Calculated properties

[SevenNet-l3i5 (machine-learned potential)] YSc3AlInAs6 [No. 25]: average volume per atom = 21.8 Å^3/atom
[DFT-LDA] RuIr [No. 221] (remark: doubtful): average volume per atom = 13.8 Å^3/atom